First-principles data

- polar orthorhombic (Pca21) Hf0.5Zr0.5O2 with Sn on 6.25% of the cation sites, clamped to the polar phase's (001) plane at +2% biaxial strain, in its own lowest orientation, one quasi-random Hf15Zr15Sn2O64 cell: r2SCAN+rVV10 Bader charge of Sn (average) 2.58 e, Bader charge of Hf (average) 2.73 e, Bader charge of Zr (average) 2.69 e, Bader charge of O (average) -1.35 e
- Ta diffusion along the (21-31) twin boundary in hcp Ru: DFT-PBEsol (remark: the same calculation in r2SCAN missed its lab check) diffusion activation energy along [-12-1-3], including any defect formation 3.51 eV, activation energy including any defect formation (in the plane, perpendicular to [-12-1-3]) 3.51 eV
- elementary step Al(CH3)2Cl* + * → Al(CH3)2* + Cl* on Co(0001): rev-vdW-DF2 (remark: this method missed its lab check; it probably has a faster way to split; only an estimate, as no saddle converged; a reactant or product has no intact minimum; further bonds break past the saddle) transition-state energy relative to the gas-phase reactant -0.15 eV
- amorphous multicomponent oxide with In, Ga and Zn cations in a mole ratio of 5:1:3, O atom (bonded to 2 In and 2 Zn; 3.98 Å from the defect) at interstitial H (charge -1; as a hydroxyl; nearest metals In at 2.5 Å, In at 2.5 Å, Zn at 2.5 Å, In at 2.6 Å and In at 2.7 Å): HSE06 on r2SCAN geometries (remark: such values missed their lab check; a learned potential made the glass; it may ionize in a larger cell; metals trap two of the electrons, and in HSE06 such forms are almost never as stable as charge +1; includes a lasting rearrangement of the glass) NQCC C_Q for ¹⁷O 2.80 MHz